[ωB97M-V/SMD//B3LYP-D4 with no outer waters] Au(CH₃N₅)(OH)(H₂O)₂²⁺ (aq), square planar, singlet, ligand bound by 1 ring N, protonated at ring N; ligand, in any protonation state: 5-aminotetrazolate: Wiberg bond order of the Au–N(ring) bond = 0.48, WBI(Au–OH) = 0.61, smallest WBI between Au and a coordinated water molecule = 0.28, largest Au–water Wiberg bond order = 0.32